DFT results

bare θ-TaN(0001), ending in Ta, surface Ta atom (bonded to 6 N; 2.9 Å below the surface's top heavy atom; one of 12 alike) by PBEsol ΔSCF on r²SCAN+rVV10 geometries (remark: its lab check passed, but had no case like this; its calibration, in a metal, may not carry over) -> E_B(Ta 4f7/2) (E_F = 0, calibrated to one experimental line) 23.17 eV